Simulation summary

Task: estimate the DFT (LDA) result for MgZn$_2$S$_3$ [Cm] (Cm site ordering).
Answer: total energy with respect to the Imm2-ordered phase 4.340 meV atom⁻¹

Q: What does HSE06@PBE give for ordered Ba$_{0.5}$Sr$_{0.5}$ZrO$_3$ [Amm2] ((001) in-plane biaxial strain of +3.6%, no out-of-plane cell relaxation)?
A: The computed direct band gap is 5.231 eV.

Task: estimate the DFT (LDA) result for ordered Ge$_{0.75}$Si$_{1.25}$C [Pm] ((100)-plane biaxial strain: -0.8%).
Answer: mean density of states in a window of roughly ±0.4 eV centred on E$_F$ 0.176 states/eV per atom

Task: estimate the r²SCAN+rVV10 result for Al2O3 [R-3].
Answer: Voigt–Reuss–Hill shear modulus 142.8 GPa, modulus of elasticity (Hill average) 350.4 GPa, elastic modulus C$_{11}$ 496.1 GPa, elastic modulus C$_{12}$ 136.7 GPa and elastic modulus C$_{13}$ 79.66 GPa
Measurements on Al2O3 (R-3c) find a shear modulus of 162 GPa (isotropic average). Measurements on Al2O3 (phase not stated) find a Young's modulus of 370 GPa (>99.8% purity).

Task: estimate the DFT (LDA) result for Heusler FeCo$_2$In (external pressure of 9 GPa).
Answer: net spin moment 1.3 μB per atom

Q: What does DFT-PBE give for Mn$_2$NiO$_3$ [P$\bar{3}$m1]?
A: The net spin moment is 0.0 μB per atom.

Q: What does DFT-PBEsol give for Ge2STe [Pm] (+4.5% shear strain between [001] and [010])?
A: The average nearest-neighbor distance ⟨d$_{NN}$⟩ is 2.546 Å, the minimum distance from S to its nearest neighbors is 2.427 Å and the longest S–X distance (X = first-shell neighbor) is 2.575 Å.

Task: estimate the DFT-PBE result for Pd$_2$CoNiSn$_2$Si$_2$ [Pm] (at the lattice parameters of Pd$_2$CoNiGe$_2$Si$_2$).
Answer: mean density of states in a window of roughly ±0.2 eV centred on E$_F$ 0.252 states/eV per atom